Simulation summary

## ZnSnSSe, Br atom occupying a Se lattice site in a sheet, 25% Br-doped
r2SCAN+rVV10 results
remark: doubtful
electron affinity: 4.9 eV

## AuBaGe [#198]
r²SCAN results
lattice constant a: 6.939 Å

## (010) Sn<sub>2</sub>CaS<sub>5</sub> surface [#2], slab thickness = 12.8 Å
HISS results
calculated smallest direct gap: 2.241 eV

## In<sub>2</sub>Cu<sub>2</sub>Te<sub>3</sub>S [#5]
PET-OMat-S (machine-learned potential) results
formation energy: -0.3 eV per atom

## CoRh<sub>4</sub>V<sub>4</sub> [#139], Cu atom occupying a Rh lattice site, 1 of 12 replaced
SG4 results
density of states within about 0.4 eV of the Fermi level: 1.115 states/eV per atom

## ZrHfS<sub>4</sub> [#15], neutral interstitial S, 36 atoms per supercell, pure elements as reference
optPBE-vdW results
remark: doubtful: it includes the strain energy of another functional's geometry
formation energy: 1.4 eV

## (110) AlPt<sub>2</sub>Mg surface [#123], slab thickness = 8.2 Å
optB88-vdW results
work function: 4.4 eV

## AgNi<sub>2</sub>Te<sub>3</sub> [#164], S atom occupying a Te lattice site, 1 of 18 replaced
PBEsol results
density of states within about 0.4 eV of the Fermi level: 0.404 states/eV per atom